Computed values

1. orthorhombic SrCuO2 (No. 63), nitrogen substitutional on oxygen (N_O) (3-fold site), 1-in-16 replacement: DFT-PBEsol energy of substitution 3.28 eV
2. orthorhombic Rb2PdSSe (No. 44), (100) surface plane, film thickness 7.4 Å: DFT (r2SCAN) average nearest-neighbour interatomic distance 2.702 Å, vertical distance between the film's topmost and bottommost nuclei 6.376 Å, separation of the closest pair of atoms 2.226 Å
3. ZrRu2Si2, slab model of the (100) surface, thickness t ≈ 8 Å (ordered-cell indices): rMS-RPBEl average DOS within approximately ±0.2 eV of the Fermi level 0.557 states/eV per atom
4. rhombohedral ordered ZnSe0.6Te0.4 (No. 160), (11-20) surface plane, film thickness 8.2 Å: DFT-PBEsol surface energy σ 0.32 J/m²
5. orthorhombic Cs2TlAs (No. 38), (010) surface plane, film thickness 5.6 Å: HSE12 theoretical Eg^dir 1.014 eV
6. cubic RhZnSn (No. 216), neutral rhodium antisite on the zinc site (Rh_Zn), 24-atom supercell, referenced to the pure elements: DFT (r2SCAN) ΔEf 0.59 eV
7. cubic Ni4CuIn (No. 216): PBEsol+DMFT (remark: not the ground state) largest screened d-shell local moment in the paramagnetic phase 0.152 Bohr magnetons, largest unscreened (instantaneous) d-shell local moment 1.001 Bohr magnetons
8. monoclinic CdAlBiTe (No. 8): SevenNet-l3i5 (machine-learned potential) bulk modulus 36 GPa
9. monoclinic Bi4SeS2 (No. 12): rev-vdW-DF2 atomic volume 29.1 Å3/atom
10. hexagonal CrRh3 (No. 187), copper substitutional on rhodium (Cu_Rh) (next to 3 Cr and 9 Rh), 1-in-27 replacement: PET-OMat-S (machine-learned potential) energy of substitution 0.76 eV
11. monoclinic Cd2ZnNAs (No. 11): WC (remark: doubtful: it includes the strain energy of another functional's geometry) enthalpy of formation 0.16 eV atom⁻¹
12. monoclinic PtPd6Ag2 (No. 12): DFT-PBEsol atomic volume 15.0 Å3/atom
13. cubic PtBiSe (No. 198), lead substitutional on bismuth (Pb_Bi), 1-in-8 replacement: vdW-DF-cx average DOS within approximately ±0.4 eV of the Fermi level 0.429 states/eV per atom
14. CeNi2P2 (I4/mmm), neutral P vacancy, 25-atom cell, from the pure elements: hybrid DFT (HSE06) (remark: doubtful: it includes the strain energy of another functional's geometry) ΔEf 2.81 eV
15. triclinic Al4GaN3As2 (No. 1): DFT (r2SCAN) atomic volume 14.5 Å3/atom
16. orthorhombic ZrMnGe (No. 62): SCAN+rVV10 theoretical energy band gap 0.00 eV
17. HfRh6Al5 (Cmmm), (010) surface, 12.6 Å film: SOGGA theoretical energy band gap 0.00 eV
18. hexagonal Ca2Au3Zn6 (No. 189), (10-10) surface plane, film thickness 19.8 Å: DFT (r2SCAN) (remark: doubtful) average DOS within approximately ±0.2 eV of the Fermi level 0.380 states/eV per atom
19. orthorhombic AgTlS (No. 62), (010) surface plane, film thickness 6.5 Å: PET-MAD-S 1.6 (machine-learned potential) surface energy σ 0.41 J/m²
20. tetragonal IrIn2O6 (No. 136), (001) surface plane, film thickness 14.7 Å: r2SCAN+D3(BJ) (remark: doubtful: it includes the strain energy of another functional's geometry) surface energy σ 1.85 J/m²
21. orthorhombic Y4AsTe3 (No. 65), phosphorus substitutional on arsenic (P_As), 1-in-4 replacement: DFT (r2SCAN) lattice parameter a 8.701 Å, b lattice parameter 12.19 Å, lattice parameter c 4.254 Å, average distance from the dopant site to its 6 nearest neighbors 2.768 Å, ΔV/V (per-atom volumes) -0.381 %
22. tetragonal V4Co4Ni (No. 139): DFT-PBEsol enthalpy of formation -0.17 eV atom⁻¹
23. tetragonal CaCuO2 (No. 123), cadmium substitutional on copper (Cd_Cu), x_Cd = 6.25%: LDA+U average DOS within approximately ±0.4 eV of the Fermi level 0.165 states/eV per atom
24. tetragonal TiW7 (No. 115), silver substitutional on titanium (Ag_Ti), 1-in-4 replacement: DFT-PBEsol energy of substitution 2.75 eV
25. hexagonal TiCrAlC (No. 187), (11-20) surface plane, film thickness 4.4 Å: DFT-PBEsol average DOS within approximately ±0.2 eV of the Fermi level 0.595 states/eV per atom
26. rhombohedral Nb3N2 (No. 167), (10-11) surface plane, film thickness 8.7 Å: DFT (r2SCAN) average nearest-neighbour interatomic distance 2.082 Å, vertical distance between the film's topmost and bottommost nuclei 7.483 Å, separation of the closest pair of atoms 1.979 Å
27. monoclinic Na4LiSbO5 (No. 8): DFT-PBEsol energy of mixing ΔE_mix (reference states: Li5SbO5 and Na5SbO5, both in space group C2/m) 33.67 meV/atom
28. trigonal Ca3Pd2Ga3Ge (No. 157), neutral gallium monovacancy (V_Ga), 27 atoms per supercell: DFT (r2SCAN) mean radial displacement of the defect's first coordination shell (positive outward) 0.029 Å, greatest distance moved by any host atom 0.389 Å
29. monoclinic NbW3Se5Te3 (No. 8), neutral selenium monovacancy (V_Se) (site 1 of 5), 24 atoms per supercell: r2SCAN+SOC average DOS within approximately ±0.4 eV of the Fermi level 0.262 states/eV per atom
30. NiPtCu12 (P-1): r2SCAN+rVV10 average DOS within approximately ±0.4 eV of the Fermi level 0.404 states/eV per atom
31. monoclinic CuSbS2 (No. 15), (110) surface plane, film thickness 4.9 Å: DFT (r2SCAN) CBM depth below vacuum 4.21 eV; vs lab value: CuSbS2 (Pnma): electron affinity 3.43 eV (XPS)
32. Na2TlPS4 (I-42m), (100) surface, 3.5 Å film: hybrid DFT (HSE06) theoretical energy band gap 2.70 eV